compound & symmetry & system & method & remark & result \\
\hline
CoMnS3(100) slab & P2_1/m & 22.6 Å thick & DFT (r2SCAN) & - & total magnetic moment per atom 0.80 μB/atom \\
La3PdCu3 & Imm2 & neutral Cu-on-La antisite (12-fold site), 35-atom cell, from the pure elements & DFT (r2SCAN) & - & E_form 3.02 eV \\
SnO2 & Pnma & (001) surface, 11.3 Å film & hybrid DFT (HSE06) & - & average nearest-neighbour interatomic distance 2.057 angstrom; extent of the slab's atomic coordinates along the surface normal 11.04 angstrom; shortest interatomic distance 1.946 angstrom \\
Mn2AuC & P63/mmc & - & DFT (r2SCAN) & - & density of electronic states g(E) within roughly 0.4 eV on either side of the Fermi level 0.368 states/eV per atom; electron spin polarization in an energy window around E_F -44.63 %; maximum site-projected spin moment 2.823 μB \\
Ca2CuF8 & C2/m & - & PBEsol+D3(BJ) & doubtful: it includes the strain energy of another functional's geometry & formation energy per atom -2.72 eV atom⁻¹ \\
KNaGdTaO5 & P4/nmm & - & hybrid DFT (HSE06) & - & calculated band gap E_g 4.88 eV \\
Ir2Rh(001) slab & Immm & 4.0 Å thick & DFT (LDA) & - & electron work function 4.91 eV \\
BaGaSbF(100) slab & P4/nmm & 9.6 Å thick & DFT-PBEsol & - & VBM depth below vacuum 3.51 eV \\